Calculated properties

Crystal, System, Functional, Remark, Standard Gibbs energy change at 25 °C [kJ/mol]
"the aqueous conversion of [Sn(H2PO4)2(H2O)] (distorted trigonal pyramidal, singlet, ligand bound by 2 phosphoryl O, protonated at phosphoryl O ×4) to [Sn(H2PO4)2(H2O)2] (seesaw, singlet, ligand bound by 2 phosphoryl O, protonated at phosphoryl O ×4)", "balanced by liquid water; ligand, in any protonation state: phosphate", ωB97M-V/SMD//B3LYP-D4 with no outer waters, not checked against measurements, 10.1
"aqueous conversion of [Co(C6H4O7)(H2O)3]⁻ (octahedral, singlet, ligand bound by 1 alcohol O and 2 carboxyl O) to [Co(C6H5O7)(OH)(H2O)2]⁻ (octahedral, quintet, ligand bound by 1 alcohol O and 2 carboxyl O, protonated at carboxyl O)", "balanced by liquid water; ligand, in any protonation state: citrate", LC-ωPBE-D3(BJ)/SMD//B3LYP-D4 with no outer waters, not checked against measurements, 31.2
"aqueous conversion of [Co(C2O4)2(H2O)2]⁻ (octahedral, singlet, ligand bound by 4 carboxyl O) to [Co(C2O4)2(H2O)2]⁻ (octahedral, quintet, ligand bound by 4 carboxyl O)", "ligand, in any protonation state: oxalate", PBE0-D3(BJ)/SMD//B3LYP-D4 with no outer waters, not checked against measurements, 21.4
"aqueous conversion of [Sc(H2PO4)2(H2O)4]⁺ (octahedral, singlet, ligand bound by 2 phosphoryl O, protonated at phosphoryl O ×4) to [Sc(H2PO4)2(H2O)5]⁺ (capped trigonal prismatic, singlet, ligand bound by 2 phosphoryl O, protonated at phosphoryl O ×4)", "balanced by liquid water; ligand, in any protonation state: phosphate", ωB97M-V/SMD//B3LYP-D4 with 12 explicit outer waters and a learned potential's vibrations, not checked against measurements; unsure by about 10 kJ/mol, 10.0
"the aqueous conversion of [Mn(C2H5O7P2)(OH)(H2O)3]⁻ (octahedral, quintet, ligand bound by 2 phosphoryl O, protonated at alcohol O and phosphoryl O) to [Mn(C2H5O7P2)(OH)(H2O)2]⁻ (square pyramidal, quintet, ligand bound by 2 phosphoryl O, protonated at alcohol O and phosphoryl O)", "balanced by liquid water; ligand, in any protonation state: 1-hydroxyethane-1,1-diphosphonate", PBE0-D3(BJ)/SMD//B3LYP-D4 with no outer waters, not checked against measurements, 4.9
"aqueous conversion of [RuO2(H2PO4)(OH)(H2O)] (trigonal bipyramidal, singlet, ligand bound by 1 phosphoryl O, protonated at phosphoryl O ×2) to [RuO2(H2PO4)(OH)(H2O)] (trigonal bipyramidal, triplet, ligand bound by 1 phosphoryl O, protonated at phosphoryl O ×2)", "ligand, in any protonation state: phosphate", LC-ωPBE-D3(BJ)/SMD//B3LYP-D4 with no outer waters, "not checked against measurements; a closed shell was kept, though an open one is lower", -16.3
"the aqueous conversion of [Fe(CH2N5)(OH)(H2O)4] (octahedral, quintet, ligand bound by 1 ring N) to [Fe(CH2N5)(OH)(H2O)2] (tetrahedral, quintet, ligand bound by 1 ring N)", "balanced by liquid water; ligand, in any protonation state: 5-aminotetrazolate", r²SCAN-D4/SMD//B3LYP-D4 with no outer waters, not checked against measurements, 1.4